Relaxed structures from a DFT study of In on Hf's site near the interface of amorphous HfO2 on amorphous In3GaZn2O8

They can include metastable forms and reference structures, such as a clean host or a free molecule. Learned potentials proposed many of the starting structures, and made any amorphous part.

A periodic cell (Ga10Hf39In31O160Zn20, charge +1), relaxed in r2SCAN:
260
Lattice="11 0 0 0 11 0 0 0 26.6804" pbc="T T T"
In 1.734 9.296 0.276
O 4.257 5.697 0.385
O 5.107 10.934 0.52
Ga 0.892 4.049 0.766
O 3.48 8.264 0.779
In 9.571 1.873 0.944
O 10.521 5.356 0.862
Zn 5.029 1.838 1.073
O 0.488 7.74 1.091
O 6.995 5.326 1.384
Zn 6.907 7.409 1.416
O 8.883 7.318 1.463
O 7.38 9.586 1.481
In 9.577 9.397 1.774
O 0.686 10.178 1.922
O 0.581 2.632 1.987
O 1.942 5.032 2.025
In 4.838 9.511 2.042
In 1.818 0.95 2.115
Zn 7.204 0.395 2.241
In 3.649 6.473 2.19
In 8.879 5.252 2.296
O 3.561 2.127 2.426
Zn 5.938 4.121 2.421
Ga 0.737 6.431 2.415
O 9.216 0.401 2.466
O 6.412 2.265 2.47
O 9.111 3.193 2.749
O 5.383 7.595 2.763
O 3.105 10.397 2.988
Zn 3.041 3.761 3.331
O 2.095 7.319 3.333
O 4.618 4.986 3.488
O 10.479 5.913 3.639
O 5.789 10.721 3.558
In 1.507 9.224 3.742
Zn 4.249 0.865 3.857
O 10.227 9.063 3.867
Zn 7.714 2.417 3.953
In 10.98 3.386 3.986
O 0.698 1.226 4.248
O 7.882 5.617 4.217
In 9.928 0.107 4.515
In 5.776 6.57 4.676
In 9.225 7.356 4.69
O 1.85 3.92 4.81
O 7.999 0.689 4.946
O 7.273 8.098 4.869
In 6.638 9.944 5.344
O 3.489 1.357 5.499
O 9.783 3.642 5.636
O 7.036 3.093 5.666
O 3.838 6.912 5.68
Ga 8.079 4.643 5.843
O 1.838 9.279 5.787
In 1.529 1.169 6.236
In 2.604 5.261 6.223
O 4.735 9.716 6.338
O 6.321 5.505 6.369
O 10.651 0.048 6.518
Ga 3.356 8.463 6.548
O 9.888 7.949 6.556
Ga 4.25 0.42 6.913
Zn 5.49 3.592 6.876
In 7.625 1.441 6.961
Zn 0.306 9.179 6.997
O 7.466 10.365 7.217
O 5.563 1.578 7.418
O 8.824 5.324 7.425
O 3.818 4.239 7.508
O 1.001 5.543 7.462
In 10.568 3.986 7.669
O 2.719 0.312 7.901
O 0.842 2.266 7.925
Ga 9.139 7.058 7.943
O 9.071 2.337 8.091
Zn 6.364 6.064 8.177
O 2.85 8.097 8.293
In 10.303 0.588 8.57
O 6.329 4.085 8.806
O 7.533 7.562 8.753
O 0.49 9.771 8.872
Zn 1.453 6.729 8.966
In 7.023 9.684 9.103
O 10.411 7.029 9.284
Zn 5.413 1.328 9.429
Zn 2.12 1.959 9.362
In 2.625 9.825 9.522
In 4.305 4.469 9.562
O 4.966 10.393 9.591
O 7.28 1.214 9.718
O 9.048 10.04 9.742
In 8.007 3.365 9.767
O 10.037 4.254 9.8
O 5.268 6.436 9.812
O 3.976 2.452 9.891
O 2.635 5.658 10.233
Ga 10.504 8.804 10.265
O 10.427 1.209 10.53
O 1.321 8.018 10.726
O 2.299 0.474 10.753
Ga 9.796 5.919 10.783
In 7 7.072 11.008
In 3.742 7.232 11.045
O 1.645 2.985 11.191
O 8 5.271 11.172
O 6.638 9.103 11.174
In 8.524 0.574 11.261
O 9.168 7.674 11.332
In 10.601 3.045 11.587
O 3.532 9.175 11.594
Ga 5.139 10.145 11.558
O 8.493 2.705 11.787
Zn 0.752 0.398 11.866
In 3.547 1.94 11.938
O 4.039 4.091 12.093
In 2.017 4.816 12.113
O 10.797 9.705 12.1
O 5.425 0.909 12.23
O 10.848 5.25 12.198
O 5.351 6.786 12.514
In 1.324 8.348 12.803
Zn 8.076 4.24 12.916
In 9.118 8.802 13.106
O 8.062 10.711 13.059
O 10.811 1.538 13.172
Ga 4.978 5.126 13.245
O 2.554 6.602 13.233
O 2.605 1.032 13.594
O 5.196 9.873 13.666
O 6.402 4.129 13.775
O 10.689 7.506 13.909
O 1.221 3.952 13.964
O 7.697 7.667 14.013
Zn 5.853 8.062 13.952
Hf 6.354 0.439 14.2
Zn 3.373 10.386 14.328
Hf 10.957 5.587 14.403
O 9.158 4.657 14.472
Zn 9.749 0.796 14.682
Hf 1.172 2.063 14.71
O 2.215 8.802 14.696
O 4.33 5.313 15
O 5.206 1.968 15.075
Hf 3.124 6.987 15.328
O 0.457 0.018 15.408
O 8.064 0.473 15.416
Zn 8.29 6.702 15.52
O 4.875 7.993 15.639
O 10.413 2.52 15.686
Hf 5.83 3.91 15.737
O 1.479 5.91 15.86
O 5.817 10.79 16.151
O 2.448 2.446 16.256
O 9.991 5.964 16.334
O 3.1 10.775 16.285
O 7.485 2.832 16.421
O 6.999 5.434 16.396
Hf 9.236 3.915 16.537
Hf 1.355 9.778 16.641
Hf 4.337 1.254 16.826
O 7.629 7.993 16.956
Hf 5.801 8.968 17.145
Hf 7.793 0.962 17.337
O 4.717 3.425 17.342
O 2.514 7.845 17.293
O 10.81 8.338 17.313
O 0.076 4.104 17.715
Hf 0.662 6.478 17.657
O 9.499 10.737 17.678
Hf 1.967 3.333 17.953
Hf 9.035 8.854 18.238
O 5.941 1.277 18.306
O 9.241 2.113 18.308
Hf 6.979 6.054 18.327
O 8.548 4.657 18.406
O 5.286 7.405 18.375
O 4.476 9.903 18.518
O 7.221 10.044 18.46
O 1.294 10.65 18.484
O 3.373 1.922 18.679
O 2.181 5.215 18.699
O 0.903 2.081 19.14
Hf 10.485 0.591 19.261
Hf 3.562 8.147 19.301
Hf 5.263 3.006 19.401
O 5.906 4.88 19.387
O 8.241 7.28 19.4
O 10.658 5.937 19.478
Hf 9.994 3.712 19.55
O 1.466 7.736 19.703
Hf 2.527 0.643 20.04
O 10.003 9.366 19.985
Hf 5.91 10.665 20.004
O 6.931 2.543 20.417
Hf 1.515 5.801 20.622
O 3.602 6.588 20.616
O 4.579 1.032 20.707
O 2.75 9.686 20.726
O 9.841 1.98 20.775
Hf 9.307 6.582 20.949
O 5.139 9.031 20.924
O 0.642 0.163 20.998
O 0.588 3.977 20.968
O 4.31 3.636 21.118
O 8.909 4.686 21.166
Hf 0.715 9.081 21.191
O 7.424 10.713 21.272
O 2.352 1.869 21.682
O 0.09 6.991 21.872
Hf 7.432 3.483 22.007
Hf 0.409 2.139 22.096
Hf 4.368 5.419 22.117
O 8.06 7.634 22.135
O 6.415 5.257 22.34
O 2.266 5.634 22.503
Hf 4.173 2.1 22.649
Hf 3.926 9.111 22.566
Hf 8.223 9.616 22.625
O 1.98 8.54 22.809
O 10.23 9.409 22.782
O 4.216 10.988 23.107
O 4.843 7.315 23.208
O 6.188 2.375 23.253
O 8.804 2.704 23.325
O 4.028 4.029 23.584
O 0.654 0.623 23.732
Hf 6.854 6.837 23.697
O 0.609 3.175 23.804
Hf 1.352 6.849 23.807
O 8.499 5.599 24.045
O 7.081 8.864 24.127
O 8.628 10.985 24.226
O 3.271 1.796 24.556
In 9.876 4.06 24.666
Hf 10.504 10.243 24.687
Hf 7.528 1.758 24.75
O 6.123 0.267 24.945
O 10.918 5.941 24.899
O 3.758 9.144 24.864
O 2.812 6.272 25.012
O 5.694 5.755 25.061
O 8.354 6.49 25.229
Hf 4.148 0.072 25.264
Hf 1.257 1.809 25.304
O 0.605 8.498 25.255
Hf 3.888 4.286 25.567
Hf 4.404 7.351 25.749
O 8.15 3.385 25.822
Hf 7.25 9.905 26.06
O 10.89 0.478 26.224
O 9.252 9.119 26.16
O 10.752 2.995 26.263
O 5.312 3.094 26.32
O 2.241 3.464 26.319
Zn 6.763 4.613 26.273
Hf 10.143 7.145 26.354
O 6.117 8.192 26.443
O 2.441 0.303 26.54
O 7.941 0.854 26.674

A periodic cell (Ga10Hf39In31O160Zn20, charge +1), relaxed in r2SCAN:
260
Lattice="11 0 0 0 11 0 0 0 26.6804" pbc="T T T"
O 4.341 5.677 0.305
In 1.737 9.218 0.308
O 4.387 0.109 0.605
Ga 0.932 4.102 0.749
O 3.496 8.231 0.691
In 9.62 2.059 0.934
O 10.634 5.461 1.036
Zn 4.888 1.894 1.13
O 0.33 7.875 1.193
O 7.418 10.007 1.199
Zn 6.817 7.229 1.434
O 6.982 5.219 1.45
O 8.758 7.408 1.589
In 9.603 9.484 1.716
O 0.739 10.309 1.872
O 0.533 2.717 1.979
O 2.004 5.066 2.011
In 4.752 9.55 1.964
In 3.673 6.496 2.078
In 8.869 5.34 2.345
Zn 7.215 0.449 2.434
O 9.233 0.516 2.407
In 1.74 1.052 2.418
Ga 0.733 6.454 2.413
O 6.335 2.233 2.54
Zn 5.892 4.088 2.504
O 3.496 2.198 2.558
O 5.366 7.651 2.74
O 9.088 3.283 2.789
O 3.075 10.421 3.101
O 2.121 7.362 3.252
Zn 3.022 3.873 3.392
O 4.611 5.061 3.498
O 5.756 10.665 3.532
O 10.505 5.958 3.707
In 1.476 9.219 3.736
O 10.212 9.161 3.839
Zn 4.272 0.871 3.896
Zn 7.715 2.527 3.981
In 10.94 3.553 4.02
O 0.639 1.353 4.294
O 7.878 5.674 4.255
In 9.894 0.182 4.512
In 5.737 6.62 4.677
In 9.202 7.434 4.665
O 7.945 0.726 4.897
O 1.814 4.001 4.852
O 7.244 8.141 4.85
In 6.594 9.962 5.366
O 3.46 1.388 5.515
O 7.01 3.141 5.687
O 9.735 3.681 5.669
O 3.81 6.957 5.678
O 1.792 9.286 5.784
Ga 8.045 4.706 5.883
In 1.507 1.211 6.27
In 2.588 5.323 6.273
O 4.704 9.755 6.349
O 6.287 5.556 6.38
O 10.627 0.087 6.505
O 9.849 7.988 6.548
Ga 3.321 8.503 6.546
Ga 4.218 0.454 6.937
Zn 5.464 3.626 6.897
In 7.598 1.474 6.963
Zn 0.275 9.206 6.999
O 7.46 10.4 7.207
O 5.541 1.605 7.421
O 3.798 4.273 7.533
O 8.79 5.354 7.471
O 0.972 5.583 7.49
In 10.549 4.02 7.689
O 2.686 0.325 7.911
O 0.823 2.3 7.944
Ga 9.116 7.096 7.946
O 9.054 2.357 8.086
Zn 6.335 6.096 8.195
O 2.831 8.115 8.281
In 10.279 0.606 8.57
O 7.507 7.6 8.748
O 6.315 4.104 8.807
O 0.469 9.794 8.863
Zn 1.447 6.758 8.998
In 7.004 9.713 9.103
O 10.387 7.058 9.286
Zn 5.402 1.336 9.444
Zn 2.101 1.967 9.381
In 2.611 9.816 9.534
In 4.299 4.48 9.591
O 4.948 10.402 9.588
O 7.271 1.216 9.697
O 9.033 10.053 9.734
In 7.998 3.387 9.761
O 10.033 4.267 9.807
O 5.263 6.447 9.843
O 3.966 2.459 9.891
O 2.632 5.677 10.246
Ga 10.49 8.825 10.266
O 10.421 1.224 10.522
O 1.315 8.05 10.708
O 2.302 0.473 10.75
Ga 9.792 5.935 10.784
In 7.004 7.092 11.013
In 3.756 7.216 11.119
O 1.643 2.981 11.2
O 7.995 5.283 11.166
O 6.626 9.117 11.17
In 8.515 0.589 11.252
O 9.155 7.686 11.344
In 10.594 3.055 11.596
O 3.526 9.175 11.609
Ga 5.131 10.147 11.568
O 8.483 2.712 11.766
Zn 0.753 0.406 11.854
In 3.557 1.933 11.942
O 4.055 4.096 12.079
In 2.025 4.809 12.114
O 10.799 9.715 12.088
O 5.429 0.902 12.229
O 10.866 5.267 12.181
O 5.394 6.779 12.55
In 1.346 8.373 12.793
Zn 8.053 4.238 12.898
O 8.065 10.715 13.038
In 9.133 8.818 13.117
O 10.812 1.531 13.156
O 2.594 6.614 13.191
Ga 4.994 5.11 13.256
O 2.607 1.009 13.58
O 5.204 9.863 13.677
O 6.399 4.087 13.781
O 10.715 7.529 13.887
O 1.226 3.948 13.964
Zn 5.873 8.06 13.994
O 7.725 7.707 14.067
Hf 6.375 0.411 14.22
Zn 3.384 10.382 14.344
O 9.2 4.614 14.405
Hf 10.977 5.61 14.377
Zn 9.777 0.73 14.665
Hf 1.181 2.049 14.694
O 2.244 8.778 14.693
O 4.33 5.291 14.998
O 5.21 1.919 15.078
Hf 3.162 6.984 15.333
O 8.1 0.38 15.407
O 0.492 10.961 15.371
Zn 8.295 6.712 15.553
O 10.418 2.424 15.664
O 4.911 7.98 15.683
Hf 5.836 3.875 15.754
O 1.496 5.94 15.824
O 2.464 2.381 16.233
O 5.865 10.749 16.182
O 10.005 5.948 16.266
O 3.127 10.714 16.304
O 7.501 2.772 16.358
Hf 9.249 3.868 16.418
O 6.991 5.417 16.365
Hf 1.357 9.736 16.634
Hf 4.369 1.193 16.839
O 7.664 7.93 17.046
Hf 5.847 8.931 17.216
Hf 7.83 0.891 17.323
O 4.684 3.384 17.336
O 2.552 7.82 17.304
O 10.831 8.274 17.357
O 0.155 4.089 17.586
Hf 0.645 6.39 17.647
O 9.538 10.651 17.668
Hf 2.039 3.29 17.929
O 8.632 4.602 18.224
O 5.987 1.256 18.305
O 9.254 2.032 18.284
Hf 7.086 5.994 18.333
Hf 9.079 8.776 18.334
O 5.319 7.357 18.404
O 7.276 10.011 18.523
O 1.335 10.617 18.47
O 4.534 9.868 18.579
O 3.396 1.843 18.665
O 2.202 5.185 18.685
O 0.909 2.09 19.114
Hf 10.518 0.52 19.25
Hf 3.549 8.1 19.229
O 5.989 4.792 19.341
Hf 5.273 2.961 19.417
Hf 10.077 3.631 19.42
O 10.684 5.844 19.494
O 8.377 7.136 19.456
O 1.453 7.702 19.706
Hf 2.591 0.56 20.039
O 10.024 9.435 20.035
Hf 6.026 10.709 20.083
O 6.839 2.411 20.53
Hf 1.528 5.762 20.607
O 3.619 6.595 20.597
O 4.581 0.988 20.721
O 9.872 1.902 20.746
O 8.777 4.449 20.749
O 2.833 9.602 20.709
O 0.725 0.109 20.977
O 0.558 3.966 20.978
O 5.331 9.098 21.046
O 4.229 3.616 21.065
Hf 9.328 6.32 21.121
Hf 0.765 9.032 21.196
O 7.541 10.768 21.368
O 2.382 1.809 21.675
O 0.129 6.96 21.887
Hf 0.437 2.103 22.03
Hf 7.538 3.466 21.997
O 8.054 7.636 21.972
Hf 4.349 5.399 22.081
O 6.364 5.119 22.235
O 2.279 5.61 22.494
Hf 4.18 2.094 22.632
Hf 4.046 9.067 22.575
Hf 8.305 9.514 22.596
O 2.045 8.559 22.823
O 10.294 9.379 22.86
O 8.736 5.39 23.062
O 4.314 10.989 23.138
O 4.91 7.195 23.205
O 6.207 2.294 23.283
O 8.812 2.66 23.431
O 0.482 0.719 23.649
O 4.079 4.004 23.569
Hf 7.082 6.572 23.555
O 0.651 3.23 23.719
Hf 1.409 6.874 23.803
O 7.12 8.635 24.059
O 8.593 10.816 24.346
In 9.912 4.243 24.431
Hf 7.519 1.582 24.624
O 3.253 1.827 24.557
Hf 10.664 10.233 24.74
O 3.989 9.067 24.772
O 10.988 5.991 24.89
O 5.898 5.654 25.02
O 2.866 6.218 25.001
Hf 4.026 0.035 25.235
Hf 1.143 1.905 25.217
O 6.191 0.165 25.343
O 8.303 6.769 25.323
O 0.636 8.425 25.269
Hf 3.874 4.226 25.547
Hf 4.557 7.237 25.558
O 2.001 10.9 25.76
O 8.62 5.448 25.895
Hf 7.332 9.581 25.894
O 10.603 0.725 26.173
O 10.722 3.266 26.173
O 9.377 9.125 26.204
O 7.991 2.575 26.267
O 5.279 3.106 26.387
O 2.265 3.373 26.366
Zn 6.845 4.371 26.359
Hf 10.108 7.073 26.374
O 6.081 8.165 26.576

A periodic cell (Ga10Hf39In31O160Zn20, net moment 1 μB), relaxed in r2SCAN:
260
Lattice="11 0 0 0 11 0 0 0 26.6804" pbc="T T T"
In 1.731 9.3 0.294
O 4.248 5.68 0.374
O 5.106 10.91 0.511
Ga 0.885 4.032 0.762
O 10.515 5.338 0.841
O 3.482 8.253 0.77
In 9.584 1.845 0.953
Zn 5.019 1.818 1.063
O 0.494 7.719 1.087
O 6.976 5.311 1.386
O 8.883 7.298 1.445
Zn 6.907 7.404 1.416
O 7.392 9.57 1.47
In 9.593 9.373 1.79
O 0.703 10.156 1.947
O 0.559 2.623 1.98
O 1.937 5.005 2.036
In 4.826 9.502 2.053
In 1.79 0.943 2.212
In 3.658 6.447 2.185
Zn 7.218 0.364 2.264
In 8.871 5.242 2.28
O 3.547 2.12 2.417
Zn 5.943 4.096 2.445
Ga 0.746 6.42 2.419
O 9.226 0.378 2.473
O 6.384 2.228 2.483
O 9.09 3.181 2.738
O 5.385 7.581 2.759
O 3.115 10.385 3.03
O 2.112 7.294 3.338
Zn 3.034 3.743 3.36
O 4.61 4.969 3.498
O 10.491 5.866 3.634
O 5.808 10.688 3.568
Zn 4.304 0.884 3.832
In 1.541 9.192 3.812
Zn 7.719 2.386 3.946
O 10.251 9.033 3.879
In 10.953 3.423 3.979
O 0.701 1.248 4.243
O 7.882 5.608 4.202
In 9.955 0.084 4.537
In 5.774 6.558 4.678
In 9.236 7.337 4.705
O 1.845 3.845 4.867
O 7.274 8.069 4.907
O 8.02 0.669 4.952
In 6.657 9.925 5.37
O 3.525 1.385 5.466
O 7.037 3.072 5.65
O 9.777 3.659 5.655
Ga 8.07 4.633 5.829
O 3.869 6.883 5.753
O 1.875 9.149 5.867
In 1.552 1.352 6.218
In 2.606 5.241 6.24
O 6.311 5.459 6.356
O 4.751 9.709 6.385
O 10.722 0.094 6.535
O 9.884 7.997 6.561
Ga 3.412 8.423 6.643
Ga 4.253 0.434 6.879
Zn 5.481 3.569 6.855
In 7.64 1.442 6.955
Zn 0.315 9.214 7.008
O 7.496 10.368 7.237
O 5.574 1.566 7.426
O 8.796 5.37 7.413
O 3.801 4.179 7.515
O 0.99 5.58 7.454
In 10.537 4.029 7.684
O 2.713 0.393 7.859
O 0.842 2.343 7.948
Ga 9.118 7.11 7.936
O 9.066 2.342 8.11
Zn 6.451 6.03 8.154
O 2.977 8.1 8.46
In 10.33 0.607 8.579
O 6.352 4.051 8.795
O 7.523 7.593 8.76
O 0.531 9.77 8.903
Zn 1.385 6.705 8.992
In 7.037 9.72 9.127
O 10.376 7.042 9.282
Zn 5.414 1.335 9.428
Zn 2.102 2.071 9.397
In 2.643 9.976 9.473
In 4.342 4.455 9.552
O 4.922 10.411 9.61
O 7.277 1.173 9.748
In 8.011 3.348 9.789
O 10.024 4.275 9.814
O 5.325 6.398 9.754
O 9.08 10.048 9.759
O 3.988 2.458 9.918
O 2.665 5.65 10.19
Ga 10.516 8.8 10.288
O 10.439 1.243 10.536
In 3.735 7.384 10.639
O 2.287 0.544 10.766
Ga 9.777 5.939 10.796
O 1.264 7.896 10.766
In 6.978 7.083 11.037
O 1.64 3.039 11.192
O 7.983 5.284 11.184
O 6.589 9.111 11.161
In 8.556 0.579 11.281
O 9.148 7.69 11.343
In 10.606 3.076 11.624
O 3.467 9.175 11.581
Ga 5.093 10.152 11.577
O 8.493 2.713 11.809
Zn 0.748 0.404 11.878
In 3.544 1.973 11.966
O 4.023 4.102 12.115
In 2.028 4.881 12.082
O 10.819 9.703 12.101
O 5.41 0.918 12.245
O 10.844 5.273 12.201
O 5.229 6.834 12.449
In 1.352 8.345 12.807
Zn 8.104 4.273 12.931
In 9.12 8.8 13.123
O 8.054 10.696 13.06
O 10.792 1.533 13.18
Ga 4.974 5.178 13.214
O 2.275 6.507 13.447
O 2.593 1.033 13.601
O 5.168 9.872 13.649
O 6.409 4.193 13.753
O 1.203 3.927 13.945
Zn 5.8 8.046 13.915
O 7.653 7.646 13.968
O 10.667 7.559 13.957
Hf 6.345 0.432 14.19
Zn 3.364 10.392 14.347
Hf 0.041 5.638 14.406
O 9.213 4.691 14.464
Zn 9.743 0.79 14.699
Hf 1.162 2.074 14.709
O 2.225 8.805 14.721
O 4.342 5.335 14.989
O 5.222 1.986 15.055
O 0.445 0.008 15.408
O 8.051 0.471 15.417
Hf 3.102 6.966 15.369
Zn 8.307 6.71 15.478
O 4.863 7.995 15.63
O 10.403 2.508 15.703
Hf 5.842 3.928 15.709
O 1.506 5.837 15.954
O 5.785 10.788 16.126
O 2.45 2.466 16.245
O 10.011 5.991 16.336
O 3.085 10.803 16.296
O 7.501 2.848 16.4
O 7.023 5.441 16.377
Hf 9.249 3.945 16.514
Hf 1.35 9.781 16.636
Hf 4.335 1.281 16.806
O 7.632 8.001 16.934
Hf 5.796 8.968 17.125
Hf 7.797 0.983 17.334
O 4.734 3.439 17.321
O 2.509 7.845 17.31
O 10.811 8.35 17.319
O 0.058 4.1 17.725
Hf 0.65 6.488 17.688
O 9.5 10.745 17.666
Hf 1.949 3.341 17.944
Hf 9.029 8.864 18.225
O 5.937 1.286 18.286
O 9.227 2.105 18.329
Hf 6.989 6.059 18.308
O 8.547 4.658 18.394
O 5.289 7.406 18.362
O 7.218 10.054 18.442
O 4.477 9.898 18.509
O 1.292 10.651 18.484
O 3.372 1.94 18.667
O 2.177 5.202 18.723
O 0.9 2.078 19.134
Hf 10.48 0.586 19.263
Hf 3.563 8.146 19.297
Hf 5.263 3.017 19.385
O 5.909 4.89 19.37
O 8.25 7.282 19.387
O 10.652 5.928 19.487
Hf 9.982 3.705 19.551
O 1.457 7.727 19.704
Hf 2.526 0.647 20.025
O 9.999 9.382 19.975
Hf 5.905 10.663 19.989
O 6.93 2.548 20.403
Hf 1.51 5.792 20.632
O 3.6 6.589 20.615
O 4.576 1.029 20.689
O 2.749 9.684 20.713
O 9.84 1.971 20.78
O 5.139 9.028 20.91
O 0.647 0.161 20.996
O 0.577 3.972 20.973
Hf 9.3 6.578 20.951
O 4.315 3.636 21.107
O 8.9 4.683 21.16
Hf 0.714 9.081 21.184
O 7.416 10.71 21.263
O 2.352 1.869 21.671
O 0.083 6.986 21.873
Hf 7.43 3.473 22.004
Hf 0.409 2.131 22.099
Hf 4.371 5.418 22.113
O 8.047 7.636 22.119
O 6.418 5.247 22.336
O 2.268 5.63 22.503
Hf 4.173 2.096 22.639
Hf 3.928 9.102 22.557
Hf 8.222 9.616 22.617
O 1.98 8.537 22.797
O 10.23 9.401 22.77
O 4.215 10.983 23.09
O 6.188 2.362 23.242
O 4.852 7.306 23.183
O 8.809 2.693 23.313
O 4.03 4.023 23.572
O 0.653 0.614 23.728
Hf 6.856 6.83 23.695
O 0.615 3.164 23.802
Hf 1.354 6.849 23.809
O 8.517 5.601 24.013
O 7.085 8.858 24.117
O 8.636 10.979 24.214
O 3.278 1.793 24.544
Hf 7.532 1.748 24.745
In 9.879 4.05 24.662
Hf 10.507 10.226 24.686
O 3.783 9.128 24.837
O 6.129 0.258 24.939
O 10.925 5.929 24.891
O 2.818 6.268 24.999
O 5.692 5.747 25.051
O 8.362 6.476 25.21
O 0.612 8.484 25.25
Hf 4.15 0.059 25.25
Hf 1.263 1.785 25.31
Hf 3.883 4.271 25.557
O 8.136 3.393 25.791
Hf 4.406 7.343 25.75
O 9.253 9.101 26.143
Hf 7.256 9.897 26.06
O 10.897 0.448 26.224
O 10.744 2.967 26.251
O 5.305 3.077 26.309
O 2.232 3.459 26.306
Zn 6.748 4.602 26.277
Hf 10.147 7.133 26.347
O 6.13 8.171 26.426
O 2.446 0.277 26.494
O 7.952 0.848 26.659
